Calculated properties

Compound  System  Functional  Remark  Q_Bader of Rh (ground state) [e]  net Bader charge of the core-ionized rhodium atom, core-hole charge included [e]
Rh(111) (clean surface)  surface Rh atom (bonded to H and 9 Rh, and to C of the adsorbate; level with the adsorbate-free surface's top heavy atom) beside reacted SiMe3Cl (split into C2H6Si (on Rh), CH3 (on Rh) and Cl (on Rh)), coverage 1.01 × 10¹⁴ cm⁻²  r²SCAN on r²SCAN+rVV10 geometries  other products may be lower  0.04  -0.08